{"compound": "tetragonal Pd₂Ga", "space_group": "I4/mcm", "method": "r²SCAN", "bulk modulus [GPa]": 155}
{"compound": "rhombohedral Cd₆ZnS₃Te₄", "space_group": "R3m", "method": "PET-MAD-S 1.6 (machine-learned potential)", "bulk modulus [GPa]": 46}
{"compound": "H2InCl5", "space_group": "P1", "method": "SevenNet-l3i5+D3(BJ) (machine-learned potential)", "bulk modulus [GPa]": 6}
{"compound": "rhombohedral Sc₄AuNi₂Zn", "space_group": "R3̄m", "method": "GGA-PBEsol", "bulk modulus [GPa]": 108}
{"compound": "trigonal HfSiC₂", "space_group": "P3m1", "method": "PET-OMat-S (machine-learned potential)", "bulk modulus [GPa]": 158}
{"compound": "BaAuP", "space_group": "I-4m2", "system": "on the lattice of SrAuP", "method": "GGA-PBEsol", "bulk modulus [GPa]": 102}
{"compound": "cubic NbW₂", "space_group": "Fd3̄m", "system": "on the lattice of ZrW2", "method": "GGA-PBEsol", "bulk modulus [GPa]": 205}
{"compound": "hexagonal MnAl₆Ge₂", "space_group": "P6̄2m", "system": "on the lattice of MnAl6Si2", "method": "r²SCAN", "bulk modulus [GPa]": 115}
{"compound": "rhombohedral Zn₂Hg₂SSe₃", "space_group": "R3m", "method": "GGA-PBEsol", "bulk modulus [GPa]": 59}
{"compound": "NbMoCo6", "space_group": "P4/mmm", "method": "r²SCAN", "bulk modulus [GPa]": 219}
{"compound": "triclinic PSnF₇", "space_group": "P1̄", "method": "r²SCAN+rVV10", "bulk modulus [GPa]": 27}
{"compound": "rhombohedral RbK₄CuAs₂", "space_group": "R3̄m", "method": "HSE06", "bulk modulus [GPa]": 18}
{"compound": "BaAgCu2", "space_group": "R-3m", "method": "PET-OMat-S (machine-learned potential)", "bulk modulus [GPa]": 41}
{"compound": "tetragonal MoPt₄Ni₄", "space_group": "I4/mmm", "method": "EAM (force field)", "bulk modulus [GPa]": 204}
{"compound": "monoclinic ordered SrMg₀.₅Cd₁.₅", "space_group": "Cm", "system": "on the lattice of Sr2MgAl3", "method": "PET-OMat-S (machine-learned potential)", "bulk modulus [GPa]": 49}
{"compound": "Hg2ZnSSe2", "space_group": "Cmc21", "method": "Stillinger-Weber (force field)", "bulk modulus [GPa]": 64}
{"compound": "orthorhombic CsRb₃Mn₂Sb₄", "space_group": "Amm2", "method": "MACE-MPA-0 (machine-learned potential)", "bulk modulus [GPa]": 17}
{"compound": "V2Nb2C3", "space_group": "C2/m", "method": "PET-MAD-S 1.6 (machine-learned potential)", "bulk modulus [GPa]": 230}
{"compound": "HfPd2O6", "space_group": "P-31m", "method": "r²SCAN", "bulk modulus [GPa]": 227}
{"compound": "cubic Ti₃Si", "space_group": "Fm3̄m", "method": "HSE06", "bulk modulus [GPa]": 140}
{"compound": "trigonal Ca₂Al₂Se₅", "space_group": "P3̄m1", "method": "HSE06+D3", "bulk modulus [GPa]": 30}
{"compound": "hexagonal KBaAs", "space_group": "P6̄2m", "method": "GGA-PBEsol", "bulk modulus [GPa]": 27}
{"compound": "TiNbAl6", "space_group": "Cmmm", "method": "PET-OMAD-S (machine-learned potential)", "bulk modulus [GPa]": 108}
{"compound": "hexagonal CaCuBi", "space_group": "P6₃mc", "method": "GGA-PBEsol", "bulk modulus [GPa]": 54}